the reaction NiCl2* → NiCl* + Cl* on Al/Ni-terminated NiAl(110) precovered with 7.5 Cl per nm², 0.94 nm² cell by harmonic transition-state theory on rev-vdW-DF2 (remark: this method missed its lab check on clean surfaces' barriers; the saddle has no imaginary mode on a rigid slab; the layer rearranges into a higher form than its reference, and a lower one may exist) -> log10 k<sub>b</sub> (s⁻¹ per site, unit coverages) at 300 °C 3.2, log10 of the reactive uptake coefficient at 300 °C, excluding site blocking by the layer 0.0
SiH<sub>2</sub>Cl<sub>2</sub>* → SiH<sub>2</sub>Cl* + Cl* on O-precovered, Si-terminated tetragonal WSi<sub>2</sub>(112) (12.9 O/nm²), 1.24 nm² cell by harmonic transition-state theory on RPBE//rev-vdW-DF2 (remark: the surface itself rearranges; the barrier may be too high, as the path starts above the reactants' lowest state; the layer rearranges into a higher form than its reference, and a lower one may exist; may include a further rebuilding of the surface) -> log10 k<sub>b</sub> (s⁻¹ per site, unit coverages) at 300 °C -12.1
H<sub>2</sub>O* → OH* + H* on Rh(211) at a MeCp precoverage of 1.7 nm⁻², 1.78 nm² cell by harmonic transition-state theory on rev-vdW-DF2 (remark: this method missed its lab check on clean surfaces' barriers; the layer has a lower arrangement that the search missed; counts from the reactant's rearranged layer) -> log10 k<sub>b</sub> (s⁻¹ per site, unit coverages) at 300 °C 2.2
reaction CN* → C* + N* on Al/Co-terminated CoAl(110) precovered with 4.4 N per nm², 0.91 nm² cell by harmonic transition-state theory on r2SCAN+rVV10//rev-vdW-DF2 (remark: the same calculation in rev-vdW-DF2 missed its lab check on clean surfaces' barriers; the program warned about an electronic state; the layer rearranges into a higher form than its reference, and a lower one may exist; the surface itself rearranges; the energy of spin polarization is rev-vdW-DF2's; the slab's lower magnetic state isn't used) -> log10 k<sub>b</sub> (s⁻¹ per site, unit coverages) at 300 °C 1.0
reaction Mo(C2H5)Cp2Cl* → Mo(C2H4)Cp2Cl* + H* on Mo(110) by harmonic transition-state theory on RPBE//rev-vdW-DF2 (remark: an adsorbate's ring lies on the surface, and has nearly left its metal; the barrier may be far too high, as the path may not begin at the reactant's lowest pose) -> log10 k<sub>b</sub> (s⁻¹ per site, unit coverages) at 300 °C 0.1
surface reaction Al(CH<sub>3</sub>)<sub>3</sub>(ads) + WO<sub>2</sub>Cl<sub>2</sub>(ads) → Al(CH<sub>3</sub>)<sub>3</sub>Cl(ads) + WO<sub>2</sub>Cl(ads) on W(110) by harmonic transition-state theory on r2SCAN+rVV10//rev-vdW-DF2 (remark: the same calculation in rev-vdW-DF2 missed its lab check on barriers; a bond is so stretched that an adsorbate may be little more than its pieces; close to its periodic image, so may depend on the cell's size; only an estimate, as no saddle converged; further bonds break past the saddle) -> log10 k<sub>b</sub> (s⁻¹ per site, unit coverages) at 300 °C -10.3
reaction Al(EtCp)Cl* → Al(EtCp)* + Cl* on Al/Ru-terminated RuAl(110) by harmonic transition-state theory on RPBE//rev-vdW-DF2 -> log10 k<sub>b</sub> (s⁻¹ per site, unit coverages) at 300 °C 4.8
reaction PtO(MeCp)* → PtO* + (MeCp)* on Pt(111) by harmonic transition-state theory on r2SCAN+rVV10//rev-vdW-DF2 (remark: the same calculation in rev-vdW-DF2 missed its lab check on barriers; may include the slab's own magnetism; the barrier may be far too high, as the path may not begin at the reactant's lowest pose) -> log10 k<sub>b</sub> (s⁻¹ per site, unit coverages) at 300 °C 5.1
reaction IrO(EtCp)* → IrO* + (EtCp)* on Ir(100) by harmonic transition-state theory on optB88-vdW//rev-vdW-DF2 (remark: the same calculation in rev-vdW-DF2 missed its lab check on barriers) -> log10 k<sub>b</sub> (s⁻¹ per site, unit coverages) at 300 °C -1.5
reaction Mo(NH3)Cp2* → MoCp2* + NH3* on Mo/N-terminated β-Mo2N(001) by harmonic transition-state theory on rev-vdW-DF2 (remark: this method missed its lab check on barriers; an adsorbate's ring lies on the surface, and has nearly left its metal; the program warned about an electronic state; the barrier may be far too high, as the path may not begin at the reactant's lowest pose) -> log10 k<sub>b</sub> (s⁻¹ per site, unit coverages) at 300 °C 1.0
the reaction SiH4* → SiH3* + H* on Si-terminated TaSi2(10-12) precovered with 6.5 I per nm², 1.53 nm² cell by harmonic transition-state theory on rev-vdW-DF2 (remark: this method missed its lab check on clean surfaces' barriers; the surface itself rearranges; the layer rearranges into a higher form than its reference, and a lower one may exist; an adsorbed state may be short-lived; the barrier may be far too high, as the path may not begin at the reactant's lowest pose; the search may have missed a lower arrangement of the layer; getting through the layer probably has a higher barrier) -> log10 k<sub>b</sub> (s⁻¹ per site, unit coverages) at 300 °C 10.1
reaction Hf(NH3)CpCl3* → Hf(NH3)CpCl2* + Cl* on Hf/N-terminated HfN(100) by harmonic transition-state theory on RPBE//rev-vdW-DF2 -> log10 k<sub>b</sub> (s⁻¹ per site, unit coverages) at 300 °C 9.8